Simulation summary

At the r2SCAN+rVV10 level, the TaN/o-Hf0.5Zr0.5O2/TaN stack in short circuit ((001)-oriented Pca2_1 film, Ta-terminated (111) electrodes) (6 cation planes thick, ordered alloy, rock-salt TaN strained to fit the film, abrupt single-domain model, polarization counted from cubic fluorite, at the interface that the polarization points away from) (remark: not checked against measurements; an electrode reconstructed) shows an areal number density of film Zr to electrode Ta contacts of 13.9 per nm², a d_min(Zr_film–Ta_electrode) of 3.00 angstrom and a mean separation of film Zr and electrode Ta atoms in contact across the interface of 3.50 angstrom.